Calculated properties

- ZnBeO$_2$ (110) surface (space group I-42d, no. 122): r2SCAN+rVV10 EA (semi-local DFT) 3.33 eV, ionization potential (semilocal DFT) 6.66 eV
- Hg$_2$CdSe$_2$S (space group Cmc2$_1$, no. 36): the study of doping limits (r2SCAN+rVV10, against HSE06's band edges) n-type doping limit below the conduction band minimum -0.77 eV, p-type pinning energy relative to the VBM 0.03 eV, lower of the n-type and p-type doping limits -0.77 eV
- Sn$_7$MoO$_{16}$ (space group C2, no. 5): r2SCANh total magnetic moment per atom 0.0 μB per atom
- Mn$_2$FeCr$_3$O$_8$ (01-15) surface (space group R-3m, no. 166): r2SCAN+U (remark: may be polar) γ$_{surf}$ 1.7 J m⁻²
- Co$_{21}$B$_6$Sb$_2$ (111) surface (space group Fm-3m, no. 225): RPBE ΔE_H (RPBE) -0.41 eV, ΔE_S (RPBE) -1.613 eV, RPBE adsorption energy of H relative to that of S 1.21 eV
- Ag$_2$Ga$_2$TeSe$_3$ (space group C2, no. 5), neutral Ag monovacancy (V$_{Ag}$), Ag-rich conditions: r2SCAN+rVV10 defect formation energy 0.5 eV
- Na$_2$CeMnO$_4$ (space group I-4m2, no. 119): r2SCAN+U ρ$_{calc}$ 4.95 g cm⁻³, formation energy with respect to competing phases 17 meV atom⁻¹
- AgBi$_3$ (112) surface (space group Imm2, no. 44): r2SCAN+rVV10 (remark: perhaps lowered by a distortion) γ$_{surf}$ 0.5 J m⁻²